Computed values

Q: What does r2SCAN molecular dynamics give for one impact of a neutral 50 eV Ar atom on Si(100)-(2×1), with one H on each dimer atom (incident at 75° from the normal, on a line that passes 1.61 Å from H 1.4 Å above the top and 0.75 Å from H 1.4 Å above the top, slab at 0 K, depths below the host's highest atom, negative above it) (remark: one trajectory, not a mean)?
A: The projectile depth in the 0.8 fs snapshot is -4.22 Å, the projectile depth in the 5 fs snapshot is -4.05 Å, the projectile depth in the 9.2 fs snapshot is -3.88 Å, the projectile depth in the 13.4 fs snapshot is -3.71 Å, the projectile depth in the 17.6 fs snapshot is -3.55 Å and the projectile depth in the 21.7 fs snapshot is -3.38 Å.